| formula | system | functional | remark | peak cross-section of the O K-edge absorption (1st of 4 peaks) [Mb] | peak cross-section of the O K-edge absorption (2nd of 4 peaks) [Mb] | peak cross-section of the O K-edge absorption (3rd of 4 peaks) [Mb] | peak cross-section of the O K-edge absorption (4th of 4 peaks) [Mb] |
|---|---|---|---|---|---|---|---|
| non-crystalline In-Ga oxide of metal composition In:Ga = 2:1 | O atom (neighbours In at 2.06 Å (which has 6 O), In at 2.06 Å (7 O), In at 2.08 Å (6 O)), pristine, quenched model 7, 1 eV broadening, energies calibrated against the measured ZnO peak | LAK with a full core hole on r²SCAN geometries | not checked against measurements; a learned potential made the glass | 0.94 | 0.68 | 0.69 | 0.34 |